1. one Sr atom on free-standing graphene bearing a double vacancy with 4 rim substitutions alternating between N and O, at the first-order saddle point of the penetration path: r2SCAN+rVV10 minimum Sr–C separation 2.52 Å, deformation energy, E_def, of the 2D sheet 4.50 eV